We ran HISS on a (100)-oriented surface of In3Ru in Pnma, No. 62 (7.3 Å thick film) (remark: doubtful) and found that its work function is 4.07 eV.
When a neutral H interstitial in RbLiPdF6 in P312 (27-atom cell, from the pure elements) is calculated with DFT (PBEsol), the defect formation energy is -0.56 eV.